Calculated properties

Compound & System & Functional & Remark & Result \\
\hline
bare NiSi(010), in the setting Pnma, whose b is the shortest axis & C atom (bonded to 3 H and N; one of 4 alike) of intact adsorbed Hf(NEtMe)4, coverage 0.44 per nm² & r²SCAN+rVV10 & the thin slab distorts; the surface is metastable, as it has a lower form & smallest bonded C–H distance 1.08 Å; maximum C–H bond length 1.10 Å; C-N bond distance 1.46 Å; vertical distance above the highest heavy atom of the adsorbate-free surface 4.9 Å \\
Ru(0001) with one fcc-bound H atom per top-layer Ru atom & C atom (bonded to 3 H and Al; one of 2 alike) of intact adsorbed AlHMe2, surface coverage 0.99 nm⁻² & r²SCAN+rVV10 & a bond of the surface opens & smallest bonded C–H distance 1.09 Å; maximum C–H bond length 1.10 Å; C-Al bond distance 1.97 Å; vertical distance above the highest heavy atom of the adsorbate-free surface 3.7 Å \\
bare Mo(110) & C atom (bonded to 3 H, and to 3 Mo of the surface) of intact adsorbed CH3, coverage 0.89 per nm² & r²SCAN+rVV10 & - & smallest bonded C–H distance 1.11 Å; maximum C–H bond length 1.12 Å; shortest adsorbate–surface C–Mo distance 2.28 Å; maximum bond length r$_{max}$(C–Mo_surf) 2.43 Å; vertical distance above the highest heavy atom of the adsorbate-free surface 1.8 Å \\
Cu(110) (clean surface) & C atom (in C2H5; bonded to 3 H and C) of the adsorbed product of the step ZnEt2 → ZnEt* + Et*, surface coverage 0.93 nm⁻² & r²SCAN+rVV10 & the product may have lower forms & smallest bonded C–H distance 1.09 Å; maximum C–H bond length 1.10 Å; carbon–carbon bond length 1.53 Å; vertical distance above the highest heavy atom of the adsorbate-free surface 2.6 Å \\
clean GaN(10$\bar{1}$0) & C atom (bonded to 3 H and Al; one of 2 alike) of intact adsorbed AlMe2(OiPr), surface coverage 1.01 nm⁻² & r²SCAN+rVV10 & at best metastable, as a reacted form is lower & smallest bonded C–H distance 1.09 Å; maximum C–H bond length 1.10 Å; C-Al bond distance 1.97 Å; vertical distance above the highest heavy atom of the adsorbate-free surface 2.9 Å \\